Computed values

Zn2SnGeO6 (R3) was studied in DFT-HSE06, where its mean atomic volume equals 11 Å³ per atom.

Sc3In2YN6 (Amm2) was studied in DFT-HSE06, where its mean atomic volume equals 12 Å³ per atom.

TaNb4N5 (Amm2) was studied in DFT-r2SCAN, where its mean atomic volume equals 11 Å³ per atom.

Within DFT-r2SCAN, InAg<sub>2</sub>LaO<sub>4</sub> (P-3m1, No. 164) is found to have a mean atomic volume of 17 Å³ per atom.

Within DFT-PBEsol, ZnBeGe<sub>2</sub>As<sub>4</sub> (I-4, No. 82) is found to have a mean atomic volume of 21 Å³ per atom.

PtMo<sub>3</sub>Nb<sub>4</sub> (Pmmm, No. 47) ((001) in-plane biaxial strain of +3%) was studied in MACE-MPA-0 (machine-learned potential), where its mean atomic volume equals 17 Å³ per atom.

Within r²SCAN+D3(BJ), TeCl<sub>3</sub> (Cm, No. 8) is found to have a mean atomic volume of 30 Å³ per atom.

Within optB88-vdW, TiP<sub>2</sub>O<sub>6</sub>F<sub>2</sub> (P-3m1, No. 164) ((0001) in-plane biaxial strain of -0.75%) (remark: doubtful: it relaxed to a cell whose proportions differ from the given one's by over 8%) is found to have a mean atomic volume of 12 Å³ per atom.